Simulation summary

HSE06 on r2SCAN geometries gives an In atom (neighbours O at 2.10, 2.16, 2.21 and 2.24 Å; H at 2.16 Å; nearest metal Zn at 2.79 Å; 1.94 Å from the defect) with the most spin in its sphere at an O vacancy holding one H (charge 0; as H on metal; the missing O was bonded to 3 In and 1 Zn; nearest metals Zn at 1.8 Å, In at 1.9 Å, In at 2.3 Å, In at 2.3 Å and Ga at 3.5 Å) in glassy InGaZnO4 (remark: a learned potential made the glass; it may ionize in a larger cell; this form is never the stable one in HSE06) a s-projected atomic spin population (PAW sphere) of 0.157 electrons, a np↑ − np↓ within the atomic PAW sphere of 0.073 electrons and a d contribution to the atomic spin moment inside the PAW sphere of 0.007 electrons.
LAK on r2SCAN geometries gives an O atom (neighbours Ga at 2.01 Å (which has 5 O), Ga at 2.02 Å (5 O), In at 2.22 Å (6 O), In at 2.25 Å (4 O); 4.38 Å from the defect) at an O vacancy holding one H (charge 0; as H on metal; the missing O was bonded to 1 In and 2 Ga; nearest metals In at 2.1 Å, Ga at 2.1 Å, Ga at 2.2 Å, Ga at 3.1 Å and In at 3.4 Å) in amorphous In-Ga oxide (In:Ga = 1:1) (remark: a learned potential made the glass; this form is never the stable one in HSE06) a s-projected atomic spin population (PAW sphere) of 0.005 electrons and a np↑ − np↓ within the atomic PAW sphere of 0.055 electrons.